We ran DFT-r2SCAN on LaV6Sn6 in P6/mmm and found that its E_form is -0.3 eV/atom.
When Zr3Pd3In2Al in Amm2 is calculated with DFT-r2SCAN, the optical reflectivity R at 450 nm is 51 %, the optical reflectivity R at 550 nm is 58 %, the optical reflectivity R at 633 nm is 58 % and the optical reflectivity R at 650 nm is 58 %.
We ran r2SCAN+rVV10 on VAt2 in P-3m1 and found that its electron effective mass is 2.00 m_0.
When ordered Mg0.5Zn0.5Pt in P4/mmm is calculated with DFT-r2SCAN, the small-sphere absorption in water over the 400–700 nm range is 19 μm²/μm³ and the small-sphere absorption in water over the 700–1350 nm range is 5.5 μm²/μm³.
When RbMnVCl6 in C2 is calculated with r2SCAN+U+rVV10, the energy separation between the spin-up and spin-down valence band maxima is 1.22 eV and the conduction band edge splitting ΔEc between spin channels is 1.24 eV.
We ran DFT-r2SCAN on NaRh2GeAs in I4mm and found that its average Na Bader charge is 0.84 e, its average Rh Bader charge is -0.40 e, its average Ge Bader charge is 0.17 e and its average As Bader charge is -0.22 e.
When AgInTeSe in I212121 is calculated with r2SCAN+rVV10, the electron effective mass along [001] is 0.069 m_0, the electron effective mass along a is 0.071 m_0 and the effective electron mass in the b direction is 0.084 m_0.
When Ti6C4As in Cmcm is calculated with DFT-r2SCAN, the first-neighbor distance r(Ti–C) is 2.05 Å and the first-neighbor distance r(Ti–As) is 2.51 Å.